linear response in PBEsol, with spin-orbit coupling gives HfZr2TiReOs3 (P4mm) an electron-phonon coupling constant λ including spin-orbit coupling of 0.39.